DFT results

We ran r2SCAN meta-GGA on Rh2TbGe2 (No. 139) and found that its formation energy is -1.0 eV/atom. When C13H16FNO (P21) is calculated with r2SCAN+rVV10, the formation energy is -0.2 eV/atom. When GaZrHf2 (No. 123) is calculated with r2SCAN meta-GGA, the formation energy is -0.3 eV/atom. When ZrRhIrAl (F-43m) is calculated with r2SCAN meta-GGA, the formation energy is -1.0 eV/atom.